DFT results

tetragonal HfPtRh2 (P4/mmm), cell parameters taken from HfRh2Ni | r²SCAN | DOS near E_F (about ±0.2 eV) 0.532 states/eV per atom | average Fermi velocity 5.559 10⁵ m/s